Calculated properties

LDA on r²SCAN+rVV10 geometries gives a wurtzite-phase Al0.67Sc0.33N(0001) layer between two molybdenum (110) contacts held at the same potential (8 cation planes thick, ordered alloy with zigzag chains of the rarer cation, bcc Mo strained to fit the film, abrupt single-domain model, with Hf in place of all the outermost cations at its top interface, polarized toward the top interface) (remark: not checked against measurements) an out-of-plane internal field E_int in the film (positive if parallel to the polarization) of 0.5 MV/cm.